Q: What does LAK with a full core hole on r2SCAN geometries give for an O atom (neighbours Ga at 1.86 Å (which has 4 O), Zn at 1.95 Å (4 O), In at 2.13 Å (6 O); 1.99 Å from the defect) at an O vacancy (charge +2; the missing O was bonded to 2 Ga and 1 Zn; nearest metals Ga at 2.1 Å, Zn at 2.2 Å, Ga at 2.6 Å, Zn at 3.0 Å and In at 3.2 Å) in InGaZnO4 in the amorphous phase (spectral broadening 1 eV, measured ZnO peak used as the energy calibration standard) (remark: not checked against measurements; a learned potential made the glass)?
A: The σ_peak (O K-edge absorption, 1st of 4 peaks) is 0.97 Mb, the σ_abs at O K-edge peak 2 of 4 is 0.88 Mb, the O K-edge XANES peak cross-section (peak 3 of 4) is 0.50 Mb and the O K-edge XAS intensity at the top of peak 4 of 4 (as a cross section) is 0.46 Mb.